Simulation summary

Task: estimate the r2SCAN+rVV10 result for one Kr atom in non-crystalline HfSiO4 (transition-state structure in a ring of 4 Hf, 2 Si and 6 O atoms at the bottleneck of a single cell, with a closest contact of 2.67 Å (Kr–O), centered 2.04 Å from the nearest atom in the unperturbed amorphous network) (remark: a learned potential made the glass; the top is approximate, as no saddle converged).
Answer: q_Bader(Kr) 0.02 e, Δr_max of the host atoms 0.65 Å and strain energy stored in the glass 0.92 eV